Simulation summary

When the reaction N2H4* → 2 NH2* on Ru(0001) precovered with 0.6 cymene per nm² (1.59 nm² cell, cymene: p-cymene) is calculated with rev-vdW-DF2 (remark: this method missed its lab check on clean surfaces' barriers; the clean surface's cell may differ in width), the energy of the transition state less that on the clean surface, both relative to the gas is 0.27 eV.
When the decomposition of surface-bound SiH₄ to surface-bound SiH₃ and H on Mo(110) with 2.9 coadsorbed (CH₃)₃CN per nm² (A = 1.75 nm²) is calculated with rev-vdW-DF2 (remark: this method missed its lab check on clean surfaces' barriers; the clean surface's cell may differ in width; the clean surface's value is doubtful), the energy of the transition state less that on the clean surface, both relative to the gas is 0.33 eV.